Computed values

formula; symmetry; case; theory; electronic DOS in a window of about ±0.4 eV centered on the Fermi energy [states/eV per atom]
AuAgCu2; Pmmm; neutral copper on the silver site (Cu_Ag), 32-atom cell; optPBE-vdW; 0.275
TaNbW2; F-43m; -; HISS; 0.617